Calculated properties

1. amorphous 5:1:3 indium-gallium-zinc oxide, In atom (bonded to 6 O; 3.06 Å from the defect) at interstitial H (charge +1; as a hydroxyl; nearest metals Zn at 2.4 Å, In at 2.5 Å, In at 2.8 Å, In at 3.0 Å and In at 3.1 Å): r2SCAN (remark: such values missed their lab check, which had only other elements; a learned potential made the glass) ¹¹⁵In NQCC (C_Q) -323 MHz, EFG tensor asymmetry 0.07